Computed values

Task: estimate the RPBE ΔSCF on r²SCAN+rVV10 geometries result for a C atom (bonded to 2 H and 2 C; one of 2 alike) of intact adsorbed BuNH2 on Ru(0001) with one fcc-bound H atom per top-layer Ru atom (surface concentration Γ = 0.99 nm⁻²) (remark: not checked against measurements; the hole is probably overscreened in this small cell).
Answer: core-level C 1s binding-energy shift (relative to C bonded to 2 H and 2 C in gaseous BuNH2, 1.52 and 1.53 Å from its heavy neighbours, after adding the adsorbate-free surface's work function) -0.63 eV

Q: What does r²SCAN ΔSCF on r²SCAN+rVV10 geometries give for a C atom (in a molecule with no bond to the surface; bonded to 2 O and C) of intact adsorbed CF3COOH on amorphous SiO2 with 4.1 OH per nm² (coverage 0.69 per nm²) (remark: not checked against measurements; one small patch, and a learned potential made the glass; the surface is metastable, as it has a lower form)?
A: The core-level C 1s binding-energy shift (relative to C bonded to 2 O and C in gaseous CF3COOH) is -0.68 eV, the initial-state part of the C 1s shift (relative to C bonded to 2 O and C in gaseous CF3COOH) is 0.33 eV and the final-state (screening) part of the C 1s shift (relative to C bonded to 2 O and C in gaseous CF3COOH) is -1.01 eV.